Calculated properties

DFT-PBEsol gives La2TiMn3B4 (space group C222, no. 21) a magnetic moment per atom of 0.2 μ_B/atom.

DFT-PBEsol predicts that TaVSi (space group P4/nmm, no. 129) has an average volume per atom of 14 Å³/atom.

HSE12s predicts that the CsNa2F3(010) surface (space group Immm, no. 71) (9.1 Å thick film) has a calculated band gap Eg of 7.1 eV.

HISS gives the BaScAgS2Se(110) surface (space group Cmcm, no. 63) (3.8 Å thick film) a calculated band gap Eg of 2.3 eV.

SevenNet-0 (machine-learned potential) predicts that Mn2FePt4Ni4 (space group Immm, no. 71) (remark: doubtful: it relaxed to a cell whose proportions differ from the given one's by over 8%) has a bulk modulus K of 163 GPa.

DFT-HSE06 predicts that the Hf5Ru4In(110) surface (space group P4/mmm, no. 123) (9.0 Å thick film) (remark: doubtful: it includes the strain energy of another functional's geometry) has a specific surface energy of 2.2 J/m2.

SevenNet-l3i5 (machine-learned potential) gives Ag2ClF2 (space group Fddd, no. 70) a lowest zone-centre optic mode frequency (negative when imaginary) of -45.96 cm⁻¹.

DFT-HSE06 gives a Sr-on-Ba substitution (6-fold site) in Ba4RhO6 (space group I4/mmm, no. 139) (1-in-12 replacement) a substitutional energy of -0.1 eV.

OFR2 gives Pb7Se4Te3 (space group Cm, no. 8) a calculated largest eigenvalue gap in the neighborhood of the Fermi level of 0.670 eV and a calculated energy gap between occupied and unoccupied states of 0.670 eV.

PET-MAD-S 1.6 (machine-learned potential) gives CuAgAl2S3Te (space group P1, no. 1) an average volume per atom of 22 Å³/atom.

DFT-HSE06 gives CaFe2Si2 (space group I4/mmm, no. 139) a DOS near EF (about ±0.4 eV) of 0.419 states/eV per atom, a spin polarization P close to the Fermi level of -6.55 % and a highest spin moment of any atom of 2.776 Bohr magnetons.

TM gives HfZr2S2Te4 (space group Cm, no. 8) (remark: doubtful: it includes the strain energy of another functional's geometry) a formation enthalpy of -1.1 eV atom⁻¹.

DFT-HSE06 gives Na2AgBi3ZrS8 (space group C2/m, no. 12) a hole eff. mass (directional harmonic avg.) of 0.348 m₀ and an alloy formation enthalpy from the R-3m parent compounds Ag3Bi3ZrS8 and Na3Bi3ZrS8 of 2.684 meV/atom.

DFT-r2SCAN predicts that Pt2Al3 (space group P-3m1, no. 164) has a lattice parameter along the a axis of 4.209 Å and a lattice parameter c of 5.195 Å. When Pt2Al3 (P-3m1) is measured, a = 4.208, c = 5.172 Å (Ni2Al3 type).

DFT-PBEsol predicts that the SrNiCu2(11-20) surface (space group R3m, no. 160) (8.2 Å thick film) has a work function Φ of 3.5 eV.

TASK gives the MgGa5(010) surface (space group C2/m, no. 12) (8.0 Å thick film) a work function Φ of 4.0 eV.

DD-r2SCANH predicts that ordered Ga0.125Al0.875P (space group P-42m, no. 111) has a calculated largest eigenvalue gap in the neighborhood of the Fermi level of 2.542 eV and a calculated energy gap between occupied and unoccupied states of 2.542 eV.

vdW-DF2 predicts that a Cu-on-Zn substitution (site 1 of 3) in MgZnSSe (space group Cm, no. 8) (1-in-9 replacement) has a net spin magnetization integrated over the cell of 0.989 Bohr magnetons and a highest spin moment of any atom of 0.282 Bohr magnetons.

DFT-r2SCAN predicts that the CoPt4(110) surface (space group I4/m, no. 87) (4.3 Å thick film) has a DOS near EF (about ±0.2 eV) of 1.260 states/eV per atom, a spin polarization P close to the Fermi level of -36.57 % and a highest spin moment of any atom of 2.286 Bohr magnetons.

DFT-HSE06 gives a Sb-on-Se substitution in Cs2AgNbSe4 (space group C2/c, no. 15) (1-in-16 replacement) a lattice parameter along the a axis of 6.176 Å, a lattice parameter b of 14.93 Å, a lattice parameter c of 26.04 Å, an average nearest-neighbor distance at the 2-coordinate dopant site of 2.710 Å and a relative variation of the volume per atom of 1.317 %.

PET-MAD-S 1.6 (machine-learned potential) predicts that Y3Au4Ga2 (space group C2/m, no. 12) has a formation enthalpy of -0.9 eV atom⁻¹.

r2SCAN+rVV10 gives NiZrGeAs (space group P4/nmm) a formation enthalpy of -0.8 eV atom⁻¹.

DFT-r2SCAN predicts that Sc4FeRuPd2 (space group P4/mmm) has a lattice parameter along the a axis of 3.236 Å, a lattice parameter c of 6.389 Å, a theoretical density of 6.820 g/cm³, an avg. NN distance rNN of 2.765 Å, a mean nearest-neighbour (NN) distance of ruthenium for a coordination number of 8 of 2.739 Å and a mean nearest-neighbour (NN) distance of iron for a coordination number of 8 of 2.739 Å.

DFT-r2SCAN predicts that the Co2PtNi4(010) surface (space group Imm2, no. 44) (8.7 Å thick film) (remark: doubtful: it includes the strain energy of another functional's geometry) has a specific surface energy of 2.4 J/m2.